compound & space group & system & method & remark & result \\
\hline
Ti2N & P42/mnm & C migration by the interstitial mechanism, at rest C takes a site of N and pushes that atom out & r2SCAN & not checked against measurements; the lowest interstitial has a host atom off its site, which may take a high barrier to reach; in the undisturbed crystal it would dissolve less, bind to vacancies much more strongly and perhaps move faster; reaching this path from the most stable site may cost more & activation barrier for 3D migration neglecting zero-point vibrational energy 2.89 eV; 3D migration energy barrier E_m with zero-point correction 2.86 eV \\
Ni3Al & Pm-3m & F migration by the interstitial mechanism & PBEsol on rescaled r2SCAN geometries & not checked against measurements; run without spin, though r2SCAN would give the crystal moments & activation barrier for 3D migration neglecting zero-point vibrational energy 0.36 eV; E_m for 3D diffusion (incl. r2SCAN ZPE) 0.31 eV \\
Al1 Co1 & Pm-3m & S interstitial migration & r2SCAN+rVV10 on rescaled r2SCAN geometries & not checked against measurements; run without spin, though r2SCAN would give the crystal moments; the small cell strains the interstitial, raising its energy; the small cell strains the saddle, raising its energy & activation barrier for 3D migration neglecting zero-point vibrational energy 0.58 eV; E_m for 3D diffusion (incl. r2SCAN ZPE) 0.56 eV \\
Al3 Ni2 & P-3m1 & C interstitial migration & r2SCAN & not checked against measurements & activation barrier for 3D migration neglecting zero-point vibrational energy 0.91 eV; 3D migration energy barrier E_m with zero-point correction 0.88 eV \\
Mo & Im-3m & O migration by the interstitial mechanism & PBEsol on rescaled r2SCAN geometries & the same calculation in r2SCAN missed its lab check on diffusivities; in at least one functional the barrier is too small to resolve & activation barrier for 3D migration neglecting zero-point vibrational energy -0.01 eV; E_m for 3D diffusion (incl. r2SCAN ZPE) 0.01 eV \\